HISS gives an O vacancy decorated with NH near the interface of amorphous HfO₂ on amorphous In₂O₃ (0.6 Å deep in a-In₂O₃, measured from interface 1) (remark: one site in one model; a lower structure may be missing; the passivant doesn't stay bonded at the defect; includes a wider rearrangement of the stack; not checked against measurements) an E_pass (N₂ and H₂ molecular references, < 0 if exothermic) at EF = E_midgap of amorphous In₂O₃ of -0.70 eV and a ΔE_rxn for passivation from NH₃ releasing H₂ (exothermic negative), at mid-gap EF of amorphous In₂O₃ of 0.53 eV.